CrMnAl (I4mm) by MACE-MPA-0 (machine-learned potential) → ΔH_f -0.2 eV atom⁻¹
ordered CuInSe1.25S0.75 (Imm2) by HSE06 → absorption edge at α = 10 μm⁻¹ 2.135 eV, reflectance (589 nm) 26.36 %, refractive index n (λ = 589 nm) 3.038, extinction coefficient k at 589 nm 0.446, refractive index n (λ = 193 nm) 2.580, extinction coefficient k at 193 nm 1.838
Pd5Sn2 (Ibam), (110) surface, 11.5 Å film by HSE06 → near-Fermi-level density of states (DOS, window half-width ≈ 0.2 eV) 0.342 states/eV per atom
cristobalite SiO2 (P4_12_12), Si-site Pd (Pd_Si), site fraction 1/8 by TASK → net spin magnetic moment per cell 2 μB, largest atomic spin magnetic moment 0.796 μB
ordered Cd0.875Zn0.125Se0.625Te0.375 (Pm), Se-site P (P_Se) (site 2 of 5), site fraction 1/10 by MACE-MPA-0 (machine-learned potential) → substitution energy 1.2 eV
M'-LuTaO4 (P2/c), Hf substituting for Lu, 1 in 4 by PET-OMat-S (machine-learned potential) (remark: doubtful: it relaxed to a cell whose proportions differ from the given one's by over 8%) → substitution energy 1.4 eV
(110)-oriented Pu1 Ru1 surface (Pm-3m), 7.0 Å slab by PBEsol+SOC (remark: doubtful) → near-Fermi-level density of states (DOS, window half-width ≈ 0.2 eV) 2.720 states/eV per atom, largest atomic spin magnetic moment 4.668 μB, maximum magnitude of the site-projected orbital moment 2.328 μB
Mg5 P4 Sr1 (P-3m1), neutral P vacancy (V_P) (7-fold site), 40-atom supercell by r2SCAN (remark: doubtful: the k-mesh, or the interpolation on it, may be too coarse) → net spin magnetic moment per cell 1 μB, largest atomic spin magnetic moment 0.060 μB
(010)-oriented Al2 Ga1 Rh1 Sc3 Sn2 surface (Amm2), 17.9 Å slab by SG4 → near-Fermi-level density of states (DOS, window half-width ≈ 0.2 eV) 0.413 states/eV per atom
SrFeO2Cl (C2/m), neutral O vacancy (3-fold site), 30-atom cell by r2SCAN (remark: not the ground state) → net spin magnetic moment per cell 28 μB, largest atomic spin magnetic moment 3.881 μB
hexagonal WC (P-6m2), Re substituting for W, 1 in 18 by PET-OMAD-S (machine-learned potential) → substitution energy 0.6 eV
Ge2 W1 (I4/mmm) by SOGGA → near-Fermi-level density of states (DOS, window half-width ≈ 0.4 eV) 0.270 states/eV per atom
LaBiAl2O6 (R3), Ti substituting for Bi, 1 in 4 by SOGGA11-X → calculated energy of the lowest unoccupied state relative to the highest occupied state 5.917 eV, net spin magnetic moment per cell 1 μB, largest atomic spin magnetic moment 0.904 μB
RhPt (I41/amd) by WC → calculated electronic band gap 0.0 eV
(010)-oriented Hg1 Se3 Zn2 surface (Cc), 6.2 Å slab by r2SCAN+rVV10 → conduction band minimum below the vacuum level 4.1 eV
Mo1 Ru2 Ti3 (P4/mmm), Ru-site Au (Au_Ru), site fraction 1/8 by LDA → near-Fermi-level density of states (DOS, window half-width ≈ 0.4 eV) 0.694 states/eV per atom